[PBE] SnSi2Ge3 [P3m1, trigonal], substitutional indium on the tin site, substitution level 1/4 (remark: doubtful: it includes the strain energy of another functional's geometry): ΔE_sub = 0.11 eV
[PET-OMat-S (machine-learned potential)] GaP [P3m1, trigonal], substitutional magnesium on the gallium site, substitution level 1/18: ΔE_sub = 0.30 eV
[PW91] CsRbSnI6 [F-43m], Hf substituting for Sn, 1 in 4 (remark: doubtful: it includes the strain energy of another functional's geometry): ΔE_sub = -3.22 eV
[MACE-MPA-0 (machine-learned potential)] Ni2B [I4/mcm, tetragonal], substitutional copper on the nickel site, substitution level 1/16: ΔE_sub = 0.59 eV